Computed values

Compound	Symmetry	System	Theory	Remark	Result	expt.
wurtzite boron phosphide	-	-	GFN1-xTB (tight binding)	-	calculated band-gap energy 2.6 eV	BP (adamantine, F-43m): band gap = 2.0 eV (300 K)
trigonal AlCu2InO4	P-3m1	-1.6% biaxial strain in the (0001) plane	MACE-MPA-0+D3(BJ) (machine-learned potential)	without LO-TO splitting	top zone-centre optical mode 738 cm⁻¹	-